Compound & Space group & System & Method & Remark & Result \\
\hline
InAlAs2 & Amm2 & Pb substituting for In (8-fold site), 1 in 12 & HSE03 & - & density of states within about 0.4 eV of the Fermi energy 0.274 states/eV per atom \\
RbPdCuF5 & Imma & neutral Pd-on-Cu antisite, 32-atom cell & HISS & - & total spin magnetic moment of the cell 1 μB; largest atomic spin magnetic moment 1.589 μB \\
trigonal Mg$_3$IrZn$_8$ & P3m1, trigonal & Ag$_{\mathrm{Mg}}$ (next to 4 Mg and 12 Zn), on 1 of 9 sublattice sites & MS-B86bl & doubtful: it includes the strain energy of another functional's geometry & substitutional energy -0.10 eV \\
Hf3N4 & R-3m & (11-20) surface, 6.8 Å film & HSE12 & - & EA 1.92 eV \\
SrZn2In & R3m & neutral Zn vacancy (6-fold site), 32-atom cell, from the pure elements & DFT (PBEsol) & - & formation enthalpy 0.87 eV \\
tetragonal CaMgMo$_2$O$_8$ & P422, tetragonal & - & hybrid DFT (HSE06) & - & calculated band gap 4.16 eV \\
(111)-oriented cubic Ti$_2$Co$_6$B surface & Fm$\bar{3}$m, cubic & t$_{film}$ = 4.2 Å & DFT (r2SCAN) & doubtful & average nearest-neighbor distance 2.032 angstrom; extent of the slab's atomic coordinates along the surface normal 2.249 angstrom; shortest interatomic distance 1.916 angstrom \\
(010)-oriented triclinic CuPbAsO$_4$ surface & P$\bar{1}$, triclinic & t$_{film}$ = 11.4 Å & HISS+SOC & - & calculated smallest direct gap 3.731 eV \\
HfTiNbN3 & P3m1 & (11-20) surface, 4.6 Å film & hybrid DFT (HSE06) & - & density of states within about 0.2 eV of the Fermi energy 0.335 states/eV per atom \\
tetragonal La$_2$Os$_4$GaCu$_3$C$_2$ & I4mm, tetragonal & - & DFT (PBEsol) & - & density of states within about 0.4 eV of the Fermi energy 0.598 states/eV per atom; Hill-averaged shear modulus G$_H$ 90.02 GPa; Hill Young's modulus E$_H$ 233.7 GPa; largest normal-mode wavenumber at the simulation cell's Brillouin-zone center 812.3 1/cm; ν$_H$ 0.298; longitudinal wave speed c$_L$ in a polycrystal 5.105 km/s \\
orthorhombic Rh$_5$Sn & Cmmm, orthorhombic & neutral V$_{\mathrm{Rh}}$ (site 1 of 3), 36-atom cell, Rh-rich growth conditions & BEEF-vdW & doubtful: it includes the strain energy of another functional's geometry & formation enthalpy 0.85 eV \\
D022 TaPd$_3$ & - & Pb$_{\mathrm{Ta}}$, on 1 of 9 sublattice sites & r2SCAN+rVV10 & - & density of states within about 0.4 eV of the Fermi energy 0.378 states/eV per atom \\